Calculated properties

Si_Hf near the o-phase Hf0.5Zr0.5O2(100)/amorphous SiO2 heterointerface (6.3 Å into the orthorhombic Hf0.5Zr0.5O2 from interface 1, at a site bonded to 7 O) was studied in hybrid DFT (HSE06) (remark: one site in one model; a metastable level; involves a charge at which the stack's own anions bond to each other; this method missed its lab check; includes rebonding), where its vertical level above valence band of orthorhombic Hf0.5Zr0.5O2 (charge +2 to +1) equals 5.37 eV, its relaxation energy after the vertical transition (charge +2 to +1) equals 4.07 eV and its mass-weighted displacement ΔQ between the charge states (+2/+1) equals 12.0 amu^½ Å.
Within hybrid DFT (HSE06), an O vacancy near the interface of orthorhombic Hf0.5Zr0.5O2(100) on amorphous Al2O3 (5.1 Å into the amorphous Al2O3 from interface 2, at a site bonded to 3 Al) (remark: one site in one model; a metastable level; a lower structure may be missing; this method missed its lab check; includes rebonding) is found to have a vertical level above valence band of orthorhombic Hf0.5Zr0.5O2 (charge +1 to +2) of 0.99 eV, a relaxation energy after the vertical transition (charge +1 to +2) of 2.43 eV and a mass-weighted displacement ΔQ between the charge states (+2/+1) of 9.7 amu^½ Å.